Computed values

Crystal  Space group  Method  Result
KV5S8  Cm  r2SCAN meta-GGA  Bader partial charge averaged over K sites 0.84 e; Bader partial charge averaged over V sites 1.51 e; Bader partial charge averaged over S sites -1.05 e
hexagonal Sc6RuP2  P-62m, no. 189  r2SCAN meta-GGA  Bader partial charge averaged over Sc sites 1.35 e; Bader partial charge averaged over Ru sites -3.63 e; Bader partial charge averaged over P sites -2.23 e
rhombohedral Ce4Fe3B6  R-3m, no. 166  r2SCAN meta-GGA  Bader partial charge averaged over Ce sites 0.99 e; Bader partial charge averaged over Fe sites -0.27 e; Bader partial charge averaged over B sites -0.52 e
rhombohedral K2ScTe3O12  R-3m, no. 166  r2SCAN meta-GGA  Bader partial charge averaged over K sites 0.92 e; Bader partial charge averaged over Sc sites 2.16 e; Bader partial charge averaged over Te sites 3.51 e; Bader partial charge averaged over O sites -1.21 e